{"compound": "HfZrO4", "space_group": "Pc", "system": "W_Hf-Al_Zr complex, polar orthorhombic phase, Hf and Zr in alternate (001) planes, charge -3, spin 1, about C1 symmetry, nucleus: Zr with 7 O at 2.06 to 2.45 Å and 1 W at 2.77 Å, 2.77 Å from the atom with the most spin", "method": "DD-PBE0 on HSE06 geometries", "remark": "hardly checked against measurements for such a metal; the isotropic part lacks core polarization", "axial ⁹¹Zr hyperfine coupling b (A∥ = a + 2b) [MHz]": 1.62}
{"compound": "monoclinic ZrO2", "system": "F_O-Ca_Zr complex, charge 0, spin 1/2, on the O site with 3 Zr at a mean 2.09 Å, about C1 symmetry, nucleus: Zr with 7 O at 1.99 to 2.35 Å, 2.14 Å from the atom with the most spin", "method": "PBEsol on HSE06 geometries", "remark": "this charge is never the stable one; the isotropic part lacks core polarization", "axial ⁹¹Zr hyperfine coupling b (A∥ = a + 2b) [MHz]": -2.65}